According to HSE06 ΔSCF on r²SCAN geometries, a Zn atom (with a share of the trapped electrons; neighbours O at 1.91 and 1.97 Å; nearest metal Ga at 2.41 Å; 2.61 Å from the defect) at interstitial H (charge -1; as a hydroxyl; nearest metals Zn at 2.4 Å, Ga at 2.5 Å, Ga at 2.6 Å, Zn at 2.6 Å and Ga at 2.9 Å) in amorphous gallium-zinc oxide (1:1 Ga:Zn) (remark: not checked against measurements; a learned potential made the glass; metals trap two of the electrons; without the cell's charged background, about 0.2 eV higher per unit of positive charge) has a Zn 2p core-level shift (CLS) from the mean Zn binding energy in the pristine film of 0.02 eV.
According to r²SCAN on r²SCAN+rVV10 geometries, 2H-MoS2 (P63/mmc) with P on 1.56% of the S sites (5.8×10²⁰ cm⁻³) (bulk layered crystal, periodic array of neutral dopants, at the undoped r2SCAN+rVV10 lattice) (remark: not checked against measurements) has a SOC correction to E_V − E_F in a rigid-band model of the pristine host at equal hole density of 0.000 eV.
According to ωB97M-V/SMD//B3LYP-D4, the aqueous cleavage of the Si-O bond of Si(OH)3-OAl(OH)2(H2O) (a cluster model of a silicate of Al) by water (helped by H3PO4) (3 further explicit waters, etchant at 1 mol/L, associative path) (remark: this method missed its lab check; includes the metal's uptake of water; the metal may hold too few waters; forms with a further bridge, which can be much lower, were left out) has an electronic energy of the product complex relative to the isolated reactants of -97.1 kJ mol⁻¹.
At the DD-PBE0 on HSE06 geometries level, Si on Zr's site next to Ti on Zr's site in monoclinic ZrO2 [P21/c] (charge -1, spin 1/2, about C1 symmetry, nucleus: Ti with 7 O at 2.01 to 2.37 Å and 1 Si at 2.84 Å, part of the defect and with the most spin) (remark: transition-metal guests' couplings missed their lab check; much of the isotropic part may be the PAW potential's error; the orbital term is left out, and may be large) shows an A_iso(⁴⁷Ti) of 43.7 MHz.
According to r²SCAN ΔSCF on r²SCAN+rVV10 geometries, a surface Ti atom (bonded to 6 N, and to N of the adsorbate; 0.8 Å below the adsorbate-free surface's top heavy atom) beside adsorbed atomic N on TiN(111), with a full layer of NH in the places of the next N (coverage 1.08 per nm²) (remark: its lab check passed, but had no case like this; an idealized termination; its calibration, in a metal, may not carry over; a bond of the surface opens) has an E_B(Ti 2p3/2) (E_F = 0, calibrated to one experimental line) of 454.97 eV.
At the PW6B95-D3(BJ)//ωB97X-D3(BJ) level, the entrance-channel complex of the gas-phase InF3 + H2O2 → In(OOH)F2 + HF protolysis (2S+1 = 1) (remark: not checked against measurements) shows an enthalpy relative to the separated reactants at 298 K of -90.1 kJ mol⁻¹.
At the r2SCAN level, a Ga atom (bonded to 4 O; to 5 O without the defect; 2.10 Å from the defect) at an O vacancy (charge +2; the missing O was bonded to 2 In and 2 Ga; nearest metals Ga at 2.1 Å, In at 2.3 Å, Ga at 2.4 Å, In at 2.7 Å and Ga at 3.3 Å) in amorphous mixed oxide of indium, gallium and zinc in the atomic proportions 2:3:1 (remark: not checked against measurements; a learned potential made the glass; without the cell's charged background, about 0.2 eV higher per unit of positive charge; with the core hole its sign may differ) shows an initial-state ΔBE(Ga 1s) vs. the Ga mean in the defect-free film of 0.87 eV and a ΔE_B(Ga 1s, initial state) with respect to the same site in the defect-free cell of 0.47 eV.
At the PW6B95-D3(BJ)//ωB97X-D3(BJ) level, NbBr5 + SiH2Cl2 → Nb(SiHCl2)Br4 + HBr (silylation, gas phase) (remark: not checked against measurements; an atom bridges the metal and another atom in the product) shows a ΔH_rxn at 298 K of 78.5 kJ mol⁻¹.
At the r²SCAN ΔSCF on r²SCAN+rVV10 geometries level, an F atom (bonded to C; one of 6 alike) of intact adsorbed hexafluoroacetylacetone (enol) on clean (111)-oriented Cu2O surface (θ = 0.81 nm⁻²) (remark: not checked against measurements; another termination may be more stable; the surface is metastable, as it has a lower form; includes a rearrangement of the slab; at best metastable, as a reacted form is lower; less sure, as electrons probably drifted into a level that the hole pulls down) shows a core-level F 1s binding-energy shift relative to F bonded to C in gaseous Hhfac, a mean over 6 such atoms of -1.99 eV and a final-state (screening) part of the F 1s shift (relative to F bonded to C in gaseous Hhfac, a mean over 6 such atoms) of -1.75 eV.
According to r²SCAN+rVV10 on r²SCAN geometries, an extra iridium atom in sp² amorphous BN (Fermi energy at midgap) (remark: not checked against measurements; the glass is a bond-switching model; no lower charge was tried) has a thermodynamically stable charge state of -1 e.
According to HSE06, Hf on Al's site next to Si on Al's site in theta-Al2O3 [C2/m] (charge -1, spin 1/2, on the Al site with 4 O at a mean 1.77 Å and the Al site with 6 O at a mean 1.93 Å, about Cs symmetry, nucleus: O with 3 Al at 1.78 to 1.82 Å, 3.31 Å from the atom with the most spin) has a Fermi contact hyperfine coupling a_iso of ¹⁷O of -106 MHz, a uniaxial hyperfine constant b of the oxygen-17 nucleus (A∥ = a + 2b) of -10.6 MHz, a ¹⁷O quadrupole coupling constant of 3.45 MHz, a η_Q of 0.20, an atomic spin population (Voronoi partitioning) of 0.083 electrons and a local s-channel spin population (PAW-sphere projection) of 0.011 electrons.
At the RPBE on r²SCAN geometries level, the recoil ejection of H from the surface of slab of Si0.5Ge0.5(100)-(2×1) with each dimer atom capped by a single H and HF subsequently added at an areal density of 2.4 nm⁻² (T = 0 K, cell area A = 1.22 nm², outward recoil ⊥ surface, H bound to 1 surface Ge, height −1.66 Å relative to the topmost atom) (remark: not checked against measurements) shows an unrelaxed binding energy of H (cost of removal as a neutral atom, all atoms fixed) of 2.97 eV.